According to GGA-PBEsol, wurtzite GaN doped with 8.33% Sc on the cation sites ((0001) film, 0% biaxial strain, one Ga₄₄Sc₄N₄₈ SQS) (remark: not checked against measurements) has a cell parameter a of 3.210 Å and a c of 5.197 Å.